Calculated properties

Compound & Space group & System & Method & Energy relative to the unstrained cell [meV/atom] & Mean in-plane stress, positive in tension [GPa] \\
\hline
trigonal silica (SiO2) & P3_121 & biaxially strained by +2.4% in the (0001) plane & non-SCC DFTB (tight binding) & 3.243 & 1.671 \\